the gas-phase dissociative electron attachment e⁻ + Nb(SH)2 → Nb(SH) + SH⁻ by CCSD(T)//ωB97X-D3(BJ) (remark: not checked against measurements) => thermochemical threshold at 0 K 1.53 eV
hydroxylated rutile-phase SnO₂(110) bearing 4.7 terminal and 4.7 bridging OH groups per nm², reaction O-H* + InEt3 → O-InEt2* + C2H6 (first ligand exchange), 1.29 nm² surface cell by rev-vdW-DF2//r2SCAN+rVV10 (remark: r2SCAN+rVV10 missed its lab check on barriers; a lower path may exist; other bonds change too; sensitive to the slab's thickness) => activation barrier relative to the adsorbed state 0.19 eV, transition state energy with respect to the isolated reactants -0.52 eV, ΔE‡_rev (adsorbed products) 1.60 eV, energetic span δE, max(Ej − Ei) with state j after state i, desorption included 0.22 eV
a shorted capacitor of polar (Pca21) HfO2 (001) between RhAl(110) electrodes, 8 cation planes thick, CsCl-type RhAl strained to fit the film, abrupt single-domain model, polarization counted from cubic fluorite by RPBE on r2SCAN+rVV10 geometries (remark: not checked against measurements) => out-of-plane electric field E_film (negative if opposed to the polarization P) 2.0 MV/cm
polar orthorhombic (Pca21) HfO₂, +3% biaxially strained (111) film, homogeneous polarization reversal by polar/spacer layer interchange by LDA (remark: not checked against measurements) => ferroelectric switching barrier 81.5 meV per formula unit, half of the polarisation reversal 2P_s along the c-axis 48.5 μC cm⁻²
yttrium-doped wurtzite GaN (16.7% of cation sites), σ = 0, Ga₄₀Y₈N₄₈ SQS (one configuration), homogeneous P reversal, wurtzite → h-BN-like → inverted wurtzite by r2SCAN+rVV10 => V/N_cation at the transition state 24.01 Å3, c/a at the transition state 1.387, calculated band-gap energy (at the transition state) 1.59 eV
perovskite SrTiO₃ with 4 Sr replaced by Ba in a supercell of 8 formula units, one quasi-random cell, (001) film clamped to the lattice of SrMoO3, space group Cc, pseudocubic axes a ≤ b by PBEsol (remark: not checked against measurements; for one orientation of the dopants; omits the quantum motion that keeps real SrTiO3 non-polar; includes local shifts around the defects) => mean Ti polar displacement along the a axis 0.088 angstrom, average Ti polar off-centering along b 0.088 angstrom, mean Ti polar displacement ⟨uc⟩ 0.054 angstrom
gas-phase reaction InMe2F → InMe2 + F by ωB97M(2)//PBE0-D3(BJ) (remark: not checked against measurements) => BDE at 298 K 507.9 kJ/mol
amorphous InGaZnO₄ with a low mass density of 5.53 g cm⁻³, In atom (neighbours O at 2.10, 2.13, 2.14 and 2.19 Å; H at 1.83 Å; nearest metal Zn at 2.99 Å; 1.83 Å from the defect) at an O vacancy holding two H (charge +2; as one H on metal and a hydroxyl; the missing O was bonded to 2 In and 2 Zn; nearest metals In at 1.9 Å, In at 2.1 Å, Zn at 2.4 Å, Zn at 3.1 Å and Ga at 3.6 Å) by HSE06 ΔSCF on r2SCAN geometries (remark: not checked against measurements; a learned potential made the glass; without the cell's charged background, about 0.2 eV higher per unit of positive charge) => In 3d core-level binding energy shift relative to the In average in the defect-free film 0.78 eV
wurtzite gallium nitride in P6₃mc, vacancy–vacancy complex (VGa–VN), net spin moment: 1 μB for charge -1, 0 μB for charge -2 by r2SCAN (remark: from an extrapolated curve; such barriers missed their lab check, and real ones can be far lower) => classical hole-capture energy barrier from the crossing of the configuration-coordinate curves, initial charge -2 1.17 eV
cubic gallium arsenide, Cu–vacancy complex (CuGa–VAs), ground-state configuration in each charge state by HSE06 => thermodynamic transition level ε(+1/-1) relative to the valence band maximum at a hydrostatic volumetric strain of -1.5% 0.459 eV, thermodynamic transition level ε(+1/-1) relative to the valence band maximum at a hydrostatic volumetric strain of +1.5% 0.651 eV, charge transition level ε(+1/-1) relative to the VBM at -2% biaxial strain in the (001) plane, most favorable defect orientation 0.263 eV, charge transition level ε(+1/-1) relative to the VBM at +2% biaxial strain in the (001) plane, most favorable defect orientation 0.534 eV, ε(+1/-1) − E_VBM for the lowest-energy orientation under [110] uniaxial stress at -1% strain 0.435 eV, ε(+1/-1) − E_VBM for the lowest-energy orientation under [110] uniaxial stress at +1% strain 0.556 eV
V_Se–V_Se (adjacent, opposite faces) in free-standing 1T-HfSe₂ monolayer by r2SCAN+rVV10 (remark: depends on the cell's size; not checked against measurements) => E_f(q = 0), referenced to bulk Se 7.30 eV, zero-charge formation energy in Hf-rich growth conditions 2.90 eV, zero-charge formation energy in Se-rich growth conditions 7.30 eV
Pca21-phase HfO₂ with Zr on 25% of cation sites, the Zr dopants taking adjacent cation planes normal to the polar phase's c axis in succession, σ = 0, Hf₂₄Zr₈O₆₄ cell, lowest unconstrained +P → −P path found for 32 f.u. by PBEsol (remark: not checked against measurements) => ferroelectric switching barrier 58.3 meV per formula unit
reaction [SbCl₂(OH)(H₂O)] + Cl⁻ + H⁺ ⇌ [SbCl₃(H₂O)] + H₂O in aqueous solution by DLPNO-CCSD(T)/CBS//B3LYP-D4 plus ωB97M-V/SMD solvation with no outer waters and a literature proton hydration energy (remark: not checked against measurements, and ωB97M-V/SMD's mean absolute error on binding constants is 8.1 log units) => log10 equilibrium constant (25 °C) 7.7
4H-SiC(0001), with one H on each top Si atom, after adsorbing 1.0 HCl per nm², reaction HCl(g) → HCl(surface, split or whole), 0.98 nm² surface cell by rev-vdW-DF2//r2SCAN+rVV10 (remark: r2SCAN+rVV10 missed its lab check on metals; a rebuilt layer, which a real surface needn't reach; on the hexagonally stacked one of this polytype's two terraces) => mean differential reaction energy over the range from zero to this coverage 0.36 eV
protolytic elimination of HCl from WCl₆ + CH₃OH to form W(CH₃O)Cl₅ in the gas phase by CCSD(T)//ωB97X-D3(BJ) (remark: the same calculation in ωB97M-V missed its lab check on transition metals' reaction enthalpies) => H(products) − H(reactants) at 298 K -69.7 kJ/mol
SiO2 on Si(001), Si dangling bond (backed by three Si, a model of the Pb1 centre) with P in place of the Si near the interface, 0.7 Å into the Si from interface 2 by HISS (remark: one site in one model; shallow levels aren't counted) => stable charge state throughout the Si band gap 0.00 e